DFT results

bare, unpassivated (0001) surface of the α polymorph of Al2O3, C atom (in C4H12NSi; bonded to 3 H and N; one of 2 alike) of the adsorbed product of the step SiMe2(NMe2)2 → SiMe2(NMe2)* + NMe2*, coverage 0.73 per nm² by r²SCAN on r²SCAN+rVV10 geometries (remark: the product may have lower forms) → ground-state partial charge on C from Bader analysis 0.26 e, Bader charge of C with the core hole (hole charge included) -0.80 e, extra electrons in the adsorbate's Bader volumes with the core hole relative to the ground state (overestimate of charge transfer) 0.11, initial-state C 1s CLS range over like atoms (max − min) 0.25 eV
single aluminum solute atom on a substitutional site 1.2 Å below the (110) surface of copper by rev-vdW-DF2 (remark: this method missed its lab check on pure metals) → ΔE_sub (Al from Al(s), Cu to Cu(s)) -0.74 eV, ΔE_seg (this site minus the equivalent site at 3.7 Å depth) -0.07 eV
a-In–Ga–Zn–O with cation ratio In:Ga:Zn = 1:3:2, Ga atom (bonded to 4 O at 1.84 to 1.95 Å), defect-free, quenched sample 3 by LAK on r²SCAN geometries (remark: such values missed their lab check; a learned potential made the glass) → nuclear quadrupole coupling constant C_Q of ⁷¹Ga 18.8 MHz
the reaction SiBr2Cl2* → SiBrCl2* + Br* on Si-terminated TiSi(210) (axes b < c < a) by r²SCAN+rVV10//rev-vdW-DF2 (remark: the same calculation in rev-vdW-DF2 missed its lab check; the saddle is mainly another motion than the bond's breaking) → activation barrier relative to the adsorbed reactant 0.21 eV, saddle-point energy with respect to the gaseous reactant -0.50 eV
Rh_4 cluster on the clean Ta-terminated θ-TaN(0001) surface, unreacted with the surface by RPBE (remark: the same calculation in r2SCAN+rVV10 missed its lab check; a larger cell may hold a lower, longer shape) → energy of the heaped or upright form less the flat-lying form 3.58 eV
amorphous SiO2 with 4.1 OH per nm², bis(cyclopentadienyl)ruthenium adsorbed on a full inhibitor layer of (dimethylamino)trimethylsilane (bound by SiMe3(NMe2) + H* → SiC3H9* + C2H7N; 2.8 per nm²), 1.45 nm² cell by optB88-vdW//r²SCAN+rVV10 (remark: not checked against measurements; one patch of a glass that a learned potential made; the slab has a lower form) → adsorption energy of the intact molecule, negative when bound -0.72 eV
solid Ru(C12H13)(C5H5) (C12H13 has SMILES C1=CC(CCc2ccc[cH-]2)=CC1), molecular crystal, space group P21/c, 4 formula units per primitive cell, hypothetical packing copied from the Fe analogue, an ordered model of a disordered crystal by PBE0-D4//rev-vdW-DF2 (remark: the same calculation in rev-vdW-DF2 missed its lab check on differences between like compounds) → sublimation energy at 0 K without ZPE 115.9 kJ/mol, ΔH_subl at 298 K (est., static energy less 2RT) 110.9 kJ/mol, van der Waals (D4) contribution to the static-lattice sublimation energy 121.2 kJ/mol
gaseous PCl2(NEt2), name: dichloro(diethylamino)phosphine by B2GP-PLYP-D3(BJ)//ωB97X-D3(BJ) (remark: not checked against measurements) → vertical ionization energy 9.08 eV, AEA 0.82 eV, anion vertical electron detachment energy (VEDE) 3.05 eV